{"formula": "ScNiGa5", "sg": "P4/mmm", "case": "(112) surface", "xc": "r2SCAN", "ΔE_ads of undissociated CO2 at the r²SCAN level [eV]": -0.29}
{"formula": "In17Sn12", "sg": "I-43m, No. 217", "case": "(1 1 0)-oriented surface", "xc": "r2SCAN", "ΔE_ads of undissociated CO2 at the r²SCAN level [eV]": -0.08}
{"formula": "Er3NiSn2", "sg": "Pnma, No. 62", "case": "(1 0 1)-oriented surface", "xc": "r2SCAN", "ΔE_ads of undissociated CO2 at the r²SCAN level [eV]": -3.81}
{"formula": "ε-Ag3Sn", "case": "(0 0 1)-oriented surface", "xc": "r2SCAN", "ΔE_ads of undissociated CO2 at the r²SCAN level [eV]": -0.12}
{"formula": "FeMn2Sn3", "sg": "Cmmm, No. 65", "case": "(0 0 1)-oriented surface", "xc": "r2SCAN", "ΔE_ads of undissociated CO2 at the r²SCAN level [eV]": -0.09}
{"formula": "Cu2GeSe2S", "sg": "Imm2", "case": "(101) surface", "xc": "r2SCAN", "ΔE_ads of undissociated CO2 at the r²SCAN level [eV]": -0.12}
{"formula": "Cu8Si", "sg": "I4/mmm, No. 139", "case": "(3 0 1)-oriented surface", "xc": "r2SCAN", "ΔE_ads of undissociated CO2 at the r²SCAN level [eV]": -0.09}
{"formula": "Se4Sn5", "sg": "P2_1/c, No. 14", "case": "(1 0 0)-oriented surface", "xc": "r2SCAN", "ΔE_ads of undissociated CO2 at the r²SCAN level [eV]": -0.15}